Computed values

Task: estimate the DFT-PBEsol result for the (10-10) surface of wurtzite ZnS [P63mc] (9.8 Å film).
Answer: surface energy 0.48 J/m2